First-principles data

When O-deficient, Ga-doped monoclinic Hf0.5Zr0.5O2 (P21/c), 18.8% of cation sites holding Ga and 4.69% of O sites empty for charge neutrality (fully relaxed, single Hf13Zr13Ga6O61 SQS) is calculated with r2SCAN+rVV10 (remark: the cell is held, and may deform if free), the Z*(Ga), mean is 3.39 e, the Z*(Hf), mean is 5.03 e, the Z*(Zr), mean is 5.17 e and the Z*(O), mean is -2.51 e.